Simulation summary

WC gives Bi2 Ga1 S6 Sc1 (#6) a directionally averaged hole effective mass (harmonic mean) of 0.615 m0.

r2SCAN predicts that Br3 Cl1 Cs2 F2 Se1 (#42) (remark: doubtful) has a directionally averaged hole effective mass (harmonic mean) of 1.735 m0.